First-principles data

Ta substituting for Al at the coincidence interface of NiAl(110) with Ru(0001), one solute atom per 0.93 nm², matched at 8:15 surface cells, rotated by 30°, Ru strained by -0.2% and -2.2%; r2SCAN (remark: not checked against measurements; an idealized interface, with no sites tried inside the Ru; the conductor would break within itself first); segregation energy to the Ru free surface created by fracture, relative to a substitutional solute in bulk NiAl (negative if bound) 1.77 eV